orthorhombic Sr$_5$TaN$_4$F$_2$ (space group No. 38) by r2SCAN meta-GGA → energy above hull 70 meV/atom, cohesive energy 5.00 eV/atom, formation energy with spin-orbit coupling -1.849 eV/atom
orthorhombic Li$_2$VO$_2$(PO$_4$) (space group No. 33) by r2SCAN meta-GGA → rms displacement at 298 K (Li, a) 0.131 Å, rms displacement at 298 K (Li, b) 0.127 Å, rms displacement at 298 K (Li, c) 0.121 Å, rms displacement at 298 K (V, a) 0.074 Å, rms displacement at 298 K (V, b) 0.079 Å, rms displacement at 298 K (V, c) 0.070 Å
triclinic PtAu$_2$In$_4$ (space group No. 2), gold-197 Mössbauer spectra by r2SCAN meta-GGA → quadrupole splitting (Au) -2.88 mm/s, field gradient Vzz (Au) -27.1 ×10²¹ V/m², field gradient's asymmetry (Au) 0.05
trigonal Zn$_5$SeS$_4$ (space group No. 156), conduction-band electrons by r2SCAN + spin-orbit coupling → Seebeck coefficient at 600 K (doping 1e+18 per cm³) -367 μV/K, Seebeck coefficient at 600 K (doping 1e+19 per cm³) -180 μV/K, Seebeck coefficient at 600 K (doping 1e+20 per cm³) -60 μV/K
trigonal Ta$_3$Fe$_8$Al (space group No. 156) by r2SCAN + spin-orbit coupling → orbital moments (spins along c, Al) -0.004 μB, orbital moments (spins along a, Al) -0.007 μB
rhombohedral Fe$_3$In$_2$S$_2$ (space group No. 166) by r2SCAN + spin-orbit coupling → orbital moments (spins along c, Fe) 0.073 μB, orbital moments (spins along a, Fe) 0.060 μB
V3Ni4Pt4 (space group Immm) by r2SCAN + spin-orbit coupling → magnetic anisotropy constant 0.55 MJ/m³, magnetic anisotropy energy 0.25 meV per magnetic atom
orthorhombic PrPt (space group No. 63) by r2SCAN meta-GGA → field gradient Vzz (Pt) 14.6 ×10²¹ V/m², field gradient's asymmetry (Pt) 0.81
monoclinic LaIrPdSn$_2$ (space group No. 11) by r2SCAN meta-GGA → field gradient Vzz (Ir) 0.66 ×10²¹ V/m², field gradient's asymmetry (Ir) 0.21
tetragonal Mn$_2$FeCo$_2$IrAl$_2$ (space group No. 115) by r2SCAN + spin-orbit coupling → orbital moments (spins along c, Mn) 0.040 μB, orbital moments (spins along c, Ir) -0.021 μB, orbital moments (spins along a, Mn) 0.042 μB
orthorhombic CaCoSi$_4$O$_{10}$ (space group No. 68), absolute temperature 300 K by r2SCAN+U → median free path (heat carriers) 1.9 nm, median lifetime (heat carriers) 0.86 ps
rhombohedral GaAlBi$_2$ (space group No. 160) by r2SCAN+rVV10 → states at Fermi level with spin-orbit coupling 0.05 per eV per atom
tetragonal Ba$_2$CrO$_3$Cl (space group No. 129) by r2SCAN + spin-orbit coupling → magnetic anisotropy constant -0.042 MJ/m³, magnetic anisotropy energy -0.033 meV per magnetic atom
orthorhombic La$_2$Mg$_4$IrPt (space group No. 38), iridium-193 Mössbauer spectra by r2SCAN meta-GGA → quadrupole splitting (Ir) 4.73 mm/s, field gradient Vzz (Ir) 26.8 ×10²¹ V/m², field gradient's asymmetry (Ir) 0.97
amorphous Co$_{45}$Fe$_{29}$B$_{26}$ alloy by r2SCAN meta-GGA (remark: a learned potential made the glass) → Young's modulus 175.084 GPa
Ba6GeP2 (space group C2/m) by HSE06 hybrid DFT → theoretical least direct gap 0.64 eV